Calculated properties

| Formula | Space group | System | Theory | Remark | Result |
|---|---|---|---|---|---|
| W₅Mo₂ | #139 | Nb-for-Mo substitution (NbMo), Nb doping level: 25% | PBE | - | unit-cell parameter a 3.185 Å; length of lattice vector c 22.29 Å; mean distance between the dopant and its 8 nearest neighbours 2.768 Å; relative change in mean atomic volume 0.906 % |
| rhombohedral lanthanum aluminium oxide | - | (11-20) surface, slab thickness = 10.7 Å | PBE0 | - | VBM depth below vacuum 7.62 eV |
| CuAuSn | - | (001)-oriented film, approximately 13 Å thick, with Si on the outermost Sn sites | PBE | - | WF 4.76 eV |
| B₃As₂N | #36 | - | GFN1-xTB (tight binding) | - | B_0 206 GPa |
| r-boron nitride | #160 | 2D sheet, number of layers: 4 | non-SCC DFTB+LJ (tight binding) | - | electron band mass 0.54 m_e |
| Sr₂TiSnO₆ | #87 | (100) surface, slab thickness = 11.2 Å | rev-vdW-DF2 | doubtful: it includes the strain energy of another functional's geometry | surface formation energy 1.29 J/m2 |
| SnCuPF | #123 | neutral Cu vacancy (VCu), 32-atom simulation cell | PBEsol | - | density of states within about 0.4 eV of the Fermi energy 0.170 states/eV per atom |
| GaAlAsSb | P3m1 | Cd substituting for Al, 1 in 9 | LDA | doubtful: it includes the strain energy of another functional's geometry | ΔE_sub 1.02 eV |